Computed values

melt-quenched amorphous InGaZnO4 (quench rate 270 K/ps), O atom (bonded to 1 Ga and 2 Zn at 1.84 to 1.92 Å), quenched structure 1, no defects; HSE06 on r2SCAN geometries (remark: such values missed their lab check; a learned potential made the glass); ¹⁷O quadrupolar coupling constant C_Q: 5.01 MHz